First-principles data

AlH2(EtCp) adsorbed on Al/Ni-terminated NiAl(110) by rev-vdW-DF2 (remark: this method missed its lab check on binding energies; some starts fell apart, so it may be short-lived) -> G_ads (harmonic), 10 Pa, 200 °C -0.93 eV, G_ads (harmonic), 10 Pa, 300 °C -0.65 eV, G_ads (harmonic), 10 Pa, 400 °C -0.39 eV
MoH2Cp2 adsorbed on Mo(110) by RPBE//rev-vdW-DF2 (remark: the same calculation in rev-vdW-DF2 missed its lab check on binding energies; some starts fell apart, so it may be short-lived) -> G_ads (harmonic), 10 Pa, 200 °C 0.42 eV, G_ads (harmonic), 10 Pa, 300 °C 0.72 eV, G_ads (harmonic), 10 Pa, 400 °C 1.00 eV
Al(N(CH3)2)(C2H5)2(ads) on Al3Ti(110) with outermost Al layer by optB88-vdW//rev-vdW-DF2 (remark: the same calculation in rev-vdW-DF2 missed its lab check on binding energies; some starts fell apart, so it may be short-lived) -> G_ads (harmonic), 10 Pa, 200 °C -0.39 eV, G_ads (harmonic), 10 Pa, 300 °C -0.09 eV, G_ads (harmonic), 10 Pa, 400 °C 0.22 eV
cyclo[CH2CH2CH2CH2CHCH] adsorbed on Si-terminated C49-TiSi2(021) (axes a < c < b) by rev-vdW-DF2 (remark: this method missed its lab check on binding energies) -> G_ads (harmonic), 10 Pa, 200 °C 0.18 eV, G_ads (harmonic), 10 Pa, 300 °C 0.46 eV, G_ads (harmonic), 10 Pa, 400 °C 0.74 eV
cyclo[CH(SiI3)CHCHCHCH] adsorbate on the Si-terminated (10-12) surface of TaSi2 by rev-vdW-DF2 (remark: this method missed its lab check on binding energies) -> G_ads (harmonic), 10 Pa, 200 °C 0.13 eV, G_ads (harmonic), 10 Pa, 300 °C 0.46 eV, G_ads (harmonic), 10 Pa, 400 °C 0.79 eV
Al(N(CH3)2)Cl2 adsorbed on Al/Rh-terminated RhAl(110) by RPBE//rev-vdW-DF2 (remark: the same calculation in rev-vdW-DF2 missed its lab check on binding energies) -> G_ads (harmonic), 10 Pa, 200 °C 0.42 eV, G_ads (harmonic), 10 Pa, 300 °C 0.71 eV, G_ads (harmonic), 10 Pa, 400 °C 0.99 eV
adsorbed Zn atom on Ni(111) by r2SCAN+rVV10//rev-vdW-DF2 (remark: the same calculation in rev-vdW-DF2 missed its lab check on binding energies) -> G_ads (harmonic), 10 Pa, 200 °C -0.87 eV, G_ads (harmonic), 10 Pa, 300 °C -0.67 eV, G_ads (harmonic), 10 Pa, 400 °C -0.47 eV
C2H2/Mo5Si3(110) (Si-terminated) by RPBE//rev-vdW-DF2 (remark: the same calculation in rev-vdW-DF2 missed its lab check on binding energies) -> G_ads (harmonic), 10 Pa, 200 °C -0.76 eV, G_ads (harmonic), 10 Pa, 300 °C -0.50 eV, G_ads (harmonic), 10 Pa, 400 °C -0.24 eV
SiF(CH3)3_ads on platinum (111) by optB88-vdW//rev-vdW-DF2 (remark: the same calculation in rev-vdW-DF2 missed its lab check on binding energies) -> G_ads (harmonic), 10 Pa, 200 °C 0.51 eV, G_ads (harmonic), 10 Pa, 300 °C 0.73 eV, G_ads (harmonic), 10 Pa, 400 °C 0.95 eV
CH3CHCH2 on the Al/Co-terminated (110) surface of CoAl by optB88-vdW//rev-vdW-DF2 (remark: the same calculation in rev-vdW-DF2 missed its lab check on binding energies) -> G_ads (harmonic), 10 Pa, 200 °C 0.06 eV, G_ads (harmonic), 10 Pa, 300 °C 0.34 eV, G_ads (harmonic), 10 Pa, 400 °C 0.61 eV
Zn(C2H5)F_ads on tungsten (110) by RPBE//rev-vdW-DF2 (remark: the same calculation in rev-vdW-DF2 missed its lab check on binding energies; an adsorbate has partly split) -> G_ads (harmonic), 10 Pa, 200 °C -0.17 eV, G_ads (harmonic), 10 Pa, 300 °C 0.06 eV, G_ads (harmonic), 10 Pa, 400 °C 0.30 eV
Ni(EtCp)2 adsorbed on Ni-terminated δ-Ni2Si(100) (axes b < a < c) by rev-vdW-DF2 (remark: this method missed its lab check on binding energies) -> G_ads (harmonic), 10 Pa, 200 °C -0.55 eV, G_ads (harmonic), 10 Pa, 300 °C -0.24 eV, G_ads (harmonic), 10 Pa, 400 °C 0.08 eV
CO2 adsorbed on Ni/Si-terminated NiSi(111) by r2SCAN+rVV10//rev-vdW-DF2 (remark: the same calculation in rev-vdW-DF2 missed its lab check on binding energies) -> G_ads (harmonic), 10 Pa, 200 °C 0.09 eV, G_ads (harmonic), 10 Pa, 300 °C 0.33 eV, G_ads (harmonic), 10 Pa, 400 °C 0.57 eV
cod adsorbed on Al/Ir-terminated IrAl(110), cod: 1,5-cyclooctadiene by optB88-vdW//rev-vdW-DF2 (remark: the same calculation in rev-vdW-DF2 missed its lab check on binding energies) -> G_ads (harmonic), 10 Pa, 200 °C -0.19 eV, G_ads (harmonic), 10 Pa, 300 °C 0.11 eV, G_ads (harmonic), 10 Pa, 400 °C 0.41 eV
(CH3)3CNH2* on tetragonal MoSi2(110) (Mo/Si termination) by optB88-vdW//rev-vdW-DF2 (remark: the same calculation in rev-vdW-DF2 missed its lab check on binding energies) -> G_ads (harmonic), 10 Pa, 200 °C -0.10 eV, G_ads (harmonic), 10 Pa, 300 °C 0.16 eV, G_ads (harmonic), 10 Pa, 400 °C 0.42 eV
AlH(CH3)I on the Al/Sc-terminated (111) surface of Al3Sc by optB88-vdW//rev-vdW-DF2 (remark: the same calculation in rev-vdW-DF2 missed its lab check on binding energies; some starts fell apart, so it may be short-lived) -> G_ads (harmonic), 10 Pa, 200 °C -0.57 eV, G_ads (harmonic), 10 Pa, 300 °C -0.30 eV, G_ads (harmonic), 10 Pa, 400 °C -0.04 eV
BH2OC(CF3)(CHC(CF3)(O))/Rh(111) by optB88-vdW//rev-vdW-DF2 (remark: the same calculation in rev-vdW-DF2 missed its lab check on binding energies; a bond is so stretched that an adsorbate may be little more than its pieces; some starts fell apart, so it may be short-lived) -> G_ads (harmonic), 10 Pa, 200 °C -0.98 eV, G_ads (harmonic), 10 Pa, 300 °C -0.68 eV, G_ads (harmonic), 10 Pa, 400 °C -0.39 eV
adsorbed Zn atom on Co(0001) by optB88-vdW//rev-vdW-DF2 (remark: the same calculation in rev-vdW-DF2 missed its lab check on binding energies) -> G_ads (harmonic), 10 Pa, 200 °C -0.42 eV, G_ads (harmonic), 10 Pa, 300 °C -0.22 eV, G_ads (harmonic), 10 Pa, 400 °C -0.03 eV
Ir(211) with adsorbed cyclo-CH2CH2CH2CHCH by optB88-vdW//rev-vdW-DF2 (remark: the same calculation in rev-vdW-DF2 missed its lab check on binding energies) -> G_ads (harmonic), 10 Pa, 200 °C -0.81 eV, G_ads (harmonic), 10 Pa, 300 °C -0.53 eV, G_ads (harmonic), 10 Pa, 400 °C -0.26 eV
cyclo[CH(CH2CH3)CH2CH2CH2CH2] adsorbate on the Si-terminated (111) surface of CoSi2 by r2SCAN+rVV10//rev-vdW-DF2 (remark: the same calculation in rev-vdW-DF2 missed its lab check on binding energies) -> G_ads (harmonic), 10 Pa, 200 °C 0.71 eV, G_ads (harmonic), 10 Pa, 300 °C 0.96 eV, G_ads (harmonic), 10 Pa, 400 °C 1.21 eV
Al(N(CH3)2)2F adsorbed on the Al-terminated γ-TiAl(110) surface by optB88-vdW//rev-vdW-DF2 (remark: the same calculation in rev-vdW-DF2 missed its lab check on binding energies) -> G_ads (harmonic), 10 Pa, 200 °C -1.37 eV, G_ads (harmonic), 10 Pa, 300 °C -1.05 eV, G_ads (harmonic), 10 Pa, 400 °C -0.73 eV
CFCOH_ads on ruthenium (0001) by optB88-vdW//rev-vdW-DF2 (remark: the same calculation in rev-vdW-DF2 missed its lab check on binding energies) -> G_ads (harmonic), 10 Pa, 200 °C -2.95 eV, G_ads (harmonic), 10 Pa, 300 °C -2.66 eV, G_ads (harmonic), 10 Pa, 400 °C -2.38 eV
SiI2 on tetragonal WSi2(112) with Si termination by rev-vdW-DF2 (remark: this method missed its lab check on binding energies; a pose with a barely broken bond is lower; some starts fell apart, so it may be short-lived) -> G_ads (harmonic), 10 Pa, 200 °C -1.08 eV, G_ads (harmonic), 10 Pa, 300 °C -0.81 eV, G_ads (harmonic), 10 Pa, 400 °C -0.54 eV
NH3/Al3Ta(110) (Al-terminated) by optB88-vdW//rev-vdW-DF2 (remark: the same calculation in rev-vdW-DF2 missed its lab check on binding energies) -> G_ads (harmonic), 10 Pa, 200 °C 0.22 eV, G_ads (harmonic), 10 Pa, 300 °C 0.43 eV, G_ads (harmonic), 10 Pa, 400 °C 0.64 eV